Calculated properties

compound  space group  case  theory  electron affinity [eV]
(1 0 0) ordered Hf0.5Ti0.5O2 surface  Pmn2_1  5.8 Å film  DFT-HSE06  3.0
(1 0 0) In3As2Sb surface  I-4m2  6.6 Å film  DFT (LDA)  4.6